HSE06 gives Ge1 Mg2 N4 Zr1 (space group P2/m, #10) (using the Mg2ZrSnN4 cell parameters) a calculated electronic band gap of 1.20 eV.
HSE06 predicts that As3 Ga4 In1 P2 (space group Imm2, #44) (uniaxially strained by -3% along [010]) has a calculated electronic band gap of 1.52 eV.
B1WC predicts that In2 S5 Sc2 Se1 (space group Cm, #8) has a calculated electronic band gap of 1.95 eV.
PBEsol predicts that Al2 Ga1 In1 N4 (space group C2/m, #12) (uniaxial ε_[001] = +1.5%, ε⊥ = 0) has a calculated electronic band gap of 1.93 eV.
r2SCAN predicts that Co5 P2 Y2 (space group P4/mmm, #123) (under biaxial strain of +1.5% in the (001) plane) has a calculated electronic band gap of 0.00 eV.
HSE03+SOC gives Hf4Ru3Zn (space group P4/mmm) a calculated electronic band gap of 0.00 eV.
HSE06 predicts that Br4 Cu1 Ga1 (space group I-4, #82) has a calculated electronic band gap of 3.50 eV.
r2SCAN gives Sb1 Sn1 Ti4 (space group P-6m2, #187) a calculated electronic band gap of 0.00 eV.
Experimentally, unstrained CsBiS2 (β, CsSbS2 type, P21/c) has a band gap of 1.43 eV. B3PW91 predicts that CsBiS2 (space group R3m) (on the lattice of CsBiSe2) has a calculated electronic band gap of 2.03 eV.
PBEsol gives a two-dimensional crystal of Hf1 O2 a calculated electronic band gap of 4.99 eV.
In the lab, S (Fddd) shows a band gap of 2.65 eV (direct). evGW@r2SCAN gives S (space group P3_221, #154) a calculated electronic band gap of 4.65 eV.
HSEsol predicts that D0a MoNi3 (under biaxial strain of +2.4% in the (001) plane, other dimensions fixed) has a calculated electronic band gap of 0.00 eV.